First-principles data

Q: What does HSE06 ΔSCF on r2SCAN+rVV10 geometries give for an Al atom (bonded to 3 N, and to O of the surface) of intact adsorbed Al(NMe2)3 on amorphous Al2O3 with 7.2 OH per nm² (coverage 0.90 per nm²) (remark: its lab check passed, but had no case like this; one small patch, and a learned potential made the glass; the surface is metastable, as it has a lower form; its calibration, in a metal, may not carry over; at best metastable, as a reacted form is lower; a bond of the surface opens)?
A: The Al 2p3/2 XPS binding energy referred to the vacuum level of the surface before adsorption and calibrated to a single measured peak is 78.85 eV.

Q: What does PBEsol ΔSCF on r2SCAN+rVV10 geometries give for a surface Al atom (bonded to 6 Ni and 4 Al, and to Br of the adsorbate; level with the adsorbate-free surface's top heavy atom) beside reacted HBr (split into Br (on Al and Ni) and H (on Ni)) on NiAl(110) (clean surface) (adsorbed at a surface density of 1.08 × 10¹⁴ per cm²) (remark: its lab check passed, but had no case like this; its calibration, in a metal, may not carry over; other products may be lower)?
A: The aluminum 2p3/2 electron binding energy below the Fermi level after calibration against a single experimental peak is 72.86 eV.